DFT results

compound; case; method; remark; result
Si- and Ce-codoped o-Hf0.5Zr0.5O2 (Pca2₁), Si at 3.12% and Ce at 3.12% of the cation sublattice; mechanically free, single Hf15Zr15SiCeO64 SQS, monodomain, long axis as 1, polarization as 3, sign of P taken from the fluorite reference; r2SCAN+rVV10; -; "clamped-ion term e33^(0) 0.59 C m⁻²; relaxed-ion minus clamped-ion piezoelectric constant e33 -1.96 C m⁻²; clamped-ion component C33 of the elastic tensor 430 GPa"
amorphous gallium zinc oxide with an atomic Ga:Zn ratio of 2:1; O atom (neighbours Ga at 1.82 Å (which has 4 O), Ga at 1.88 Å (4 O), Zn at 1.99 Å (4 O)), undefected host, quenched structure no. 6, broadening width 1 eV, energies corrected to reproduce the experimental peak in ZnO; r2SCAN with half a core hole; "not checked against measurements; a learned potential made the glass"; "O K-edge σ_abs at peak 1 of 3 1.25 Mb; σ_peak (O K-edge, 2nd of 3 peaks) 0.85 Mb; σ_abs at the 3rd of 3 O K-edge peaks 0.77 Mb"
regular Sn-O bond near the interface of amorphous SiO2 on rutile SnO2(101); 0.8 Å into the rutile SnO2 from interface 1, total charge 0, reaction: Sn-O + H2 → Sn-H + H-O; RPBE; "one path at one site in one model; the bonds that change differ from those named; not checked against measurements"; "energy barrier from the initial state to the transition state 0.51 eV; energy of the transition state relative to the final state 1.57 eV; reaction energy -1.06 eV"
8-formula-unit SrZrO3 perovskite supercell with 1 Cd substituted for Sr; σ = 0, SG Pm; r2SCAN+rVV10; not checked against measurements; computed band gap Eg 4.2 eV
first intermediate in the aqueous cleavage of the Si-Ge bond of Si(OH)3-GeH3 (a cluster model of SiGe) by water (helped by H3PO4); "3 further explicit waters, etchant at 1 mol/L, associative path; at this point: adduct"; ωB97M-V/SMD//B3LYP-D4; -; "Si(central)–Ge(leaving) Wiberg index 0.89; intrinsic atomic orbital partial charge on the central silicon atom 1.52 e; net atomic charge of the leaving Ge from IAO population analysis 0.15 e"
clean Cu(100); "surface Cu atom (bonded to 8 Cu, and to O of the adsorbate; 0.1 Å above the adsorbate-free surface's top heavy atom; one of 2 alike) beside intact adsorbed iPrOH, at a coverage of 0.99/nm²"; RPBE ΔSCF on r2SCAN+rVV10 geometries; -; "Cu 2p3/2 binding energy (referenced to the Fermi level, calibrated to one measured line) 932.40 eV; Cu 2p3/2 chemical shift referenced to the substrate's own Cu 2p3/2 line -0.41 eV"
hydroxylated alpha-Al2O3 (0001) carrying 15.3 × 10¹⁴ bridging OH/cm²; "band of the antisymmetric Si-C stretch of CH3 bonded to Si (mixed with the Al-O stretch of OH bonded to two Al; 2 modes per cell) at the reacting site before the step O-SiMe3* + Al2Me6 → O-Al2Me5* + SiMe4 (earlier: SiMe3(NMe2) binds at O-H and loses NMe2 as HNMe2), 1.4 nm² per periodic cell"; PBEsol; -; mean bond distance of the stretching bonds 1.885 angstrom
amorphous Ga2O3 (a-Ga2O3); "O atom (bonded to 3 Ga; 2.91 Å from the defect) (the lower in shift of 2 such) at interstitial H (charge -1; as H on metal; nearest metals Ga at 1.5 Å, Ga at 2.5 Å, Ga at 2.8 Å, Ga at 3.2 Å and Ga at 3.4 Å)"; r2SCAN; "not checked against measurements; a learned potential made the glass; usually not the lowest form at this charge; without the cell's charged background, about 0.2 eV higher per unit of positive charge; with the core hole its sign may differ"; "O 1s BE shift (initial state only) vs. mean O BE of the defect-free film -0.45 eV; defect-induced initial-state shift in the O 1s binding energy of the same atom -0.52 eV"